DFT results

[r2SCAN, against HSE06's band edges] MgZrO3 (R3c), Ga on Zr's site: acceptor charge transition level referenced to the VBM = 1.52 eV, depth of the defect's deepest level from the nearer band edge = 1.52 eV
[a hydrogen-like model (on r2SCAN+rVV10's band mass)] Sc₂GeTe₄ (C2/m), As_{Te} defect (remark: a hydrogen-like estimate): acceptor charge transition level referenced to the VBM = 0.00 eV, depth of the defect's deepest level from the nearer band edge = 0.00 eV
[r2SCAN+rVV10, against HSE06's band edges] 2H-tungsten diselenide, Bi_{Se} defect: acceptor charge transition level referenced to the VBM = 0.30 eV, depth of the defect's deepest level from the nearer band edge = 0.30 eV
[r2SCAN, against HSE06's band edges] wurtzite indium(III) arsenide, B_{As} defect: acceptor charge transition level referenced to the VBM = 0.06 eV, depth of the defect's deepest level from the nearer band edge = 0.12 eV
[r2SCAN, against HSE06's band edges] zinc-blende GaAs (F-43m), Pd on Ga's site: acceptor charge transition level referenced to the VBM = 0.67 eV, depth of the defect's deepest level from the nearer band edge = 0.67 eV
[r2SCAN, against HSE06's band edges] Al₂SnO₄ (Ama2), Clᵢ defect: acceptor charge transition level referenced to the VBM = 2.07 eV, depth of the defect's deepest level from the nearer band edge = 2.07 eV
[r2SCAN+rVV10, against HSE06's band edges] SbS₂ (C2/m), Ir_{Sb} defect: acceptor charge transition level referenced to the VBM = 1.03 eV, depth of the defect's deepest level from the nearer band edge = 0.69 eV
[a hydrogen-like model (on r2SCAN+rVV10's band mass)] molybdenum(IV) sulfide (MoS₂) (P6₃/mmc), vanadium substitutional on Mo (remark: a hydrogen-like estimate): acceptor charge transition level referenced to the VBM = 0.09 eV, depth of the defect's deepest level from the nearer band edge = 0.09 eV